PbAlGaO4 in Cc, monoclinic; PBEsol; energy of mixing from PbGa2O4 and PbAl2O4 in the Ama2 structure: 4.301 meV/atom